DFT results

Q: What does r²SCAN + Landauer transport give for the bcc Mo Σ17(530)/[001] symmetric tilt GB with S solute atoms (interstitially segregated, 1.15 solute atoms per square nanometre) (remark: this method missed its lab check on pure metals' clean boundaries; may not be converged)?
A: The increase in resistance-area product over the clean boundary is -0.012 fΩ m², the resistance-area product is 0.848 fΩ m², the average reflection probability R is 50.4 % and the Landauer conductance per unit cross-sectional area is 0.5938 ×10¹⁵ S/m².

Q: What does LAK + Landauer transport give for substitutional Ag on Al sites at the Σ3 (112)[1-10] STGB in CsCl-structured RuAl (boundary loaded with 1.15 solute atoms per nm²) (remark: the same calculation in r2SCAN missed its lab check on pure metals' clean boundaries; a lower, rearranged form isn't counted; may not be converged)?
A: The increase in resistance-area product over the clean boundary is 0.095 fΩ m², the resistance-area product is 0.792 fΩ m², the average reflection probability R is 51.9 % and the Landauer conductance per unit cross-sectional area is 0.6556 ×10¹⁵ S/m².

Q: What does PBEsol + Landauer transport give for Mg at the Σ17 (410)[001] symmetric tilt grain boundary in fcc Cu (on Cu sites, solute coverage 3.79 atoms/nm²) (remark: the same calculation in r2SCAN missed its lab check on pure metals' clean boundaries; may not be converged)?
A: The increase in resistance-area product over the clean boundary is 0.008 fΩ m², the resistance-area product is 0.136 fΩ m², the average reflection probability R is 13.4 % and the Landauer conductance per unit cross-sectional area is 0.9861 ×10¹⁵ S/m².

Q: What does LAK + Landauer transport give for the oxygen-containing 77° asymmetric GB with boundary planes (9 -5 -4 -3) and (-3 8 -5 -7) in hcp ruthenium (lowest-lying configuration found, 4.35 solute atoms nm⁻²) (remark: the same calculation in r2SCAN missed its lab check on pure metals' clean boundaries)?
A: The increase in resistance-area product over the clean boundary is 0.124 fΩ m², the resistance-area product is 0.836 fΩ m², the 1 − T̄ for electrons incident from the (9 -5 -4 -3) grain (T̄ = mean transmission probability) is 55.4 %, the 1 − T̄ for electrons incident from the (-3 8 -5 -7) grain (T̄ = mean transmission probability) is 58.8 % and the Landauer conductance per unit cross-sectional area is 0.6833 ×10¹⁵ S/m².

Q: What does PBEsol + spin-orbit coupling + Landauer transport give for the P impurity in a Σ5(001) twist boundary of FCC Ir (on Ir sites, solute coverage 2.71 atoms/nm²) (remark: the same calculation in r2SCAN missed its lab check on pure metals' clean boundaries; the solute changed the boundary's structure; may not be converged)?
A: The increase in resistance-area product over the clean boundary is 0.179 fΩ m², the resistance-area product is 0.791 fΩ m², the average reflection probability R is 60.3 % and the Landauer conductance per unit cross-sectional area is 0.7630 ×10¹⁵ S/m².

Q: What does r²SCAN + Landauer transport give for a CsCl-type NiAl bicrystal with S-for-Ni substitution at its Σ5 (310)[001] symmetric tilt boundary (boundary loaded with 3.86 solute atoms per nm²) (remark: this method missed its lab check on pure metals' clean boundaries; may not be converged)?
A: The increase in resistance-area product over the clean boundary is 0.749 fΩ m², the resistance-area product is 1.32 fΩ m², the average reflection probability R is 56.9 % and the Landauer conductance per unit cross-sectional area is 0.4304 ×10¹⁵ S/m².

Task: estimate the LAK + Landauer transport result for H solute at the fcc Rh Σ3 (112)[1-10] STGB (interstitially segregated, 5.65 solute atoms per square nanometre) (remark: the same calculation in r2SCAN missed its lab check on pure metals' clean boundaries; may not be converged).
Answer: increase in resistance-area product over the clean boundary -0.002 fΩ m², resistance-area product 0.346 fΩ m², average reflection probability R 44.6 % and Landauer conductance per unit cross-sectional area 1.292 ×10¹⁵ S/m²

Task: estimate the LAK + Landauer transport result for C at the Σ9 symmetric tilt GB in bcc W with boundary plane (114) and tilt axis [1-10] (interstitially segregated, 2.35 solute atoms per square nanometre) (remark: the same calculation in r2SCAN missed its lab check on pure metals' clean boundaries; the functionals differ widely on the added resistance; may not be converged).
Answer: increase in resistance-area product over the clean boundary 0.080 fΩ m², resistance-area product 1.63 fΩ m², average reflection probability R 55.5 % and Landauer conductance per unit cross-sectional area 0.3413 ×10¹⁵ S/m²

Q: What does LAK + Landauer transport give for interstitial N at the (101) twin boundary in C54 TiSi2 (1.24 solute atoms per nm², with a the shortest axis and c the longest) (remark: the same calculation in r2SCAN missed its lab check on pure metals' clean boundaries; may not be converged)?
A: The increase in resistance-area product over the clean boundary is 0.205 fΩ m², the resistance-area product is 1.17 fΩ m², the average reflection probability R is 43.1 % and the Landauer conductance per unit cross-sectional area is 0.3683 ×10¹⁵ S/m².